First-principles data

Formula & Space group & System & Functional & a-axis length [Å] & Average nearest-neighbor distance at the 4-coordinate dopant site [Å] & per-atom volume change ΔV/V$_0$ [%] \\
\hline
cubic Pd$_2$Si & Fm$\bar{3}$m, no. 225 & Au$_{\mathrm{Pd}}$, on 1 of 16 sublattice sites & r2SCAN & 5.709 & 2.518 & 1.010 \\